[DFT (r2SCAN)] Ca1 Cu1 In1 (space group Pnma, #62): Cu 3d orbital occupancy per atom = 9.8, normalized first moment of the occupied Cu 3d projected density of states about EF = -3.04 eV, In 5s orbital occupancy per atom = 1.5, normalized first moment of the occupied In 5s projected density of states about EF = -5.57 eV, In 5p orbital occupancy per atom = 2.9, normalized first moment of the occupied In 5p projected density of states about EF = -2.15 eV